According to r2SCAN+rVV10, a gain peak (mostly the rock of CH3 bonded to N; the lower in wavenumber of 2 such) in the infrared difference spectrum (after less before, reacting groups only, field normal to the surface, 20 cm-1 line width) of the step Si-H* + Hf(NEtMe)4 → Si-NEtMe* + HfH(NEtMe)3 on Si(100)-(2×1), with one H on each dimer atom (1.2 nm² cell) (remark: the product may have lower forms) has a harmonic frequency ω of 1139 cm⁻¹.